DFT results

[RPBE on r²SCAN geometries] F-modified H-Si(111) (originally one H on each top Si, 7.8 F/nm² in place of H), recoil ejection of SiF from the surface, kick along the outward normal to the group SiF as a whole, which has 3 Si-Si bonds to the surface and whose Si lies 1.61 Å below the highest atom, 1.15 nm² cell at 0 K (remark: the same calculation in r2SCAN missed its lab check on differences between elements' cohesive energies): energy cost of removing a neutral SiF group with both fragment and surface held rigid = 5.19 eV